Computed values

crystal  symmetry  case  method  remark  result
cubic Cu$_{6}$AsN  Fm$\bar{3}$m  -  BLYP  -  highest Gamma-point phonon wavenumber of the calculated cell 579.7 cm^-1
rhombohedral BaSrRhGe  R3m  -  r²SCAN  -  density of states within about 0.2 eV of the Fermi energy 1.003 states/eV per atom; avg. Fermi velocity v$_{F}$ 2.239 10⁵ m/s; Drude plasma energy ħω_p averaged over directions 3.340 eV; bare in-plane plasma frequency ω$_{p}$,ab 4.040 eV; bare c-axis plasma frequency ω$_{p}$,c 0.907 eV; (ρλ)_avg over directions 18.88 10⁻¹⁶ Ω m²
tetragonal Co$_{3}$CuAl$_{4}$  P4/mmm  -  LAK  -  density of states within about 0.2 eV of the Fermi energy 0.347 states/eV per atom
Ti6PtAl  Pm-3  -  GGA-PBEsol  -  calculated band gap E$_{g}$ 0.00 eV
trigonal Pb$_{4}$Cd$_{2}$Se$_{5}$Te  P$\bar{3}$m1  -  GGA-PBEsol  -  compression modulus 57 GPa
orthorhombic CaB$_{2}$C$_{2}$  Pnnm  -  HSE  -  V/N 11.0 A^3/atom
tetragonal RuRhAl$_{2}$  P4/mmm  -  DFT-LDA  -  formation enthalpy -0.89 eV per atom
MoGaAs  P4/nmm  on the lattice of TaGaAs  r²SCAN  -  average nearest-neighbour interatomic distance 2.631 angstrom; average Mo-site bond length (9 nearest neighbors) 2.743 angstrom
rhombohedral Pb$_{2}$GeSi$_{2}$  R$\bar{3}$m  on the lattice of Sn2GeSi2  TPSS  doubtful: a control may not isolate what it is meant to, or may not be quite as described  density of states within about 0.2 eV of the Fermi energy 0.265 states/eV per atom
tetragonal ScRh2CuB  P4/mmm, #123  -  HSE  -  formation enthalpy -0.74 eV per atom
Y2TiNbGe2  P-4m2  -  r²SCAN  -  density of states within about 0.2 eV of the Fermi energy 0.571 states/eV per atom; largest atomic spin magnetic moment 0.189 μB
hexagonal elemental rhodium  P6$_{3}$/mmc  -  r2SCAN+rVV10  doubtful  density of states within about 0.2 eV of the Fermi energy 1.403 states/eV per atom